Calculated properties

Formula	Symmetry	System	Functional	Remark	Result
MgAl2O4	Cmcm	Sn substituting for Mg, 1 in 6	r²SCAN	-	substitution energy 6.99 eV
BiIn2GaS6	P21/m	(010) surface, 7.6 Å film	HISS+SOC	doubtful: it includes the strain energy of another functional's geometry	surface energy 0.27 J/m2